DFT results

| formula | symmetry | functional | remark | maximum zone-center phonon frequency (no LO-TO splitting) [cm^-1] |
|---|---|---|---|---|
| Tl2HgGeSe4 | I-42m | r2SCAN+rVV10 | without LO-TO splitting | 268 |
| WOBr3 | Immm | r²SCAN | without LO-TO splitting | 455 |
| Te2SeO7 | Pmn2_1 | r2SCAN+D4 | without LO-TO splitting | 909 |
| ZrVO3(PO4) | P-3 | r²SCAN | without LO-TO splitting | 1152 |
| NaAuSe | Cmcm | r2SCAN+rVV10 | without LO-TO splitting | 231 |
| ZnHfF6 | R-3 | r²SCAN | without LO-TO splitting | 652 |
| Pb2PoSe | R-3m | r2SCAN+rVV10 | without LO-TO splitting | 112 |
| TaReO6 | R3 | PBEsol | without LO-TO splitting | 1042 |